Simulation summary

Hf4N3 (I4/mmm) by r2SCAN meta-GGA (remark: metallic, and in good metals electrons carry most of the heat) => Wiedemann–Franz electronic thermal conductivity at 300 K 16 W/m·K, Pugh ratio (K/G) 2.32, longitudinal acoustic velocity 5.25 km/s, transverse wave speed cT 2.75 km/s, average elastic wave velocity vm 3.07 km/s, T_Debye 387 K, κph,min 1.1 W/m·K
Ti3GeN (Cmcm) by r2SCAN meta-GGA (remark: metallic, and in good metals electrons carry most of the heat) => Wiedemann–Franz electronic thermal conductivity at 300 K 24 W/m·K, Pugh ratio (K/G) 1.69, longitudinal acoustic velocity 7.50 km/s, transverse wave speed cT 4.31 km/s, average elastic wave velocity vm 4.79 km/s, T_Debye 601 K, κph,min 1.6 W/m·K
Ba3BiO (Pm-3m) by r2SCAN+rVV10 (remark: metallic, and in good metals electrons carry most of the heat) => electronic thermal conductivity at 300 K from the Wiedemann–Franz law (r2SCAN) 17 W/m·K, Pugh ratio (K/G) 1.79, longitudinal acoustic velocity 3.37 km/s, transverse wave speed cT 1.91 km/s, average elastic wave velocity vm 2.12 km/s, T_Debye 200 K, κph,min 0.40 W/m·K
Nb3P (P42/n) by r2SCAN meta-GGA (remark: metallic, and in good metals electrons carry most of the heat) => Wiedemann–Franz estimate of the electron thermal conductivity in PBEsol at 300 K 5.0 W/m·K, Pugh ratio (K/G) 2.64, longitudinal acoustic velocity 6.26 km/s, transverse wave speed cT 3.14 km/s, average elastic wave velocity vm 3.53 km/s, T_Debye 413 K, κph,min 1.1 W/m·K
Y3Ag4Ge4 (Immm) by r2SCAN meta-GGA (remark: metallic, and in good metals electrons carry most of the heat) => Wiedemann–Franz electronic thermal conductivity at 300 K 22 W/m·K, Pugh ratio (K/G) 1.78, longitudinal acoustic velocity 4.72 km/s, transverse wave speed cT 2.67 km/s, average elastic wave velocity vm 2.97 km/s, T_Debye 325 K, κph,min 0.76 W/m·K
La2Pd2Si (Immm) by r2SCAN meta-GGA (remark: metallic, and in good metals electrons carry most of the heat) => Wiedemann–Franz electronic thermal conductivity at 300 K 15 W/m·K, Pugh ratio (K/G) 3.35, longitudinal acoustic velocity 4.10 km/s, transverse wave speed cT 1.89 km/s, average elastic wave velocity vm 2.13 km/s, T_Debye 225 K, κph,min 0.55 W/m·K
VMo6 (R-3m) by r2SCAN meta-GGA (remark: metallic, and in good metals electrons carry most of the heat) => Wiedemann–Franz electronic thermal conductivity at 300 K 120 W/m·K, Pugh ratio (K/G) 2.23, longitudinal acoustic velocity 6.57 km/s, transverse wave speed cT 3.48 km/s, average elastic wave velocity vm 3.89 km/s, T_Debye 467 K, κph,min 1.2 W/m·K
Nb3Au2 (I4/mmm) by r2SCAN meta-GGA (remark: metallic, and in good metals electrons carry most of the heat) => Wiedemann–Franz electronic thermal conductivity at 300 K 26 W/m·K, Pugh ratio (K/G) 4.63, longitudinal acoustic velocity 4.35 km/s, transverse wave speed cT 1.78 km/s, average elastic wave velocity vm 2.02 km/s, T_Debye 231 K, κph,min 0.65 W/m·K